DFT results

compound	system	functional	remark	lowest removal energy found among the sites, with any ligands supplied by the surface [eV]
initially bare 4H-SiC(11-20) slab + 11.2 H nm⁻²	removal of one surface atom as CH4(g), 1.07 nm² surface cell	rev-vdW-DF2//r2SCAN+rVV10	not checked against measurements; an upper bound	4.26